DFT results

the gas-phase ligand exchange Ta(CH3O)2(CH3)3 + Al(CH3)3 → Ta(CH3O)(CH3)4 + Al(CH3O)(CH3)2
functional: ωB97X-D3(BJ)
interatomic distance R(Ta-C) of the newly created bond in the first product: 2.17 angstrom
Mayer's bond order for the new tantalum-carbon bond in the first-listed product: 1.06
partial atomic charge (Hirshfeld) on Ta in product 1: 0.74 e
Al-O distance (new bond, second product): 1.70 angstrom
MBO of the newly formed Al–O bond in product 2: 1.14
Hirshfeld charge of the aluminum atom in the second product: 0.62 e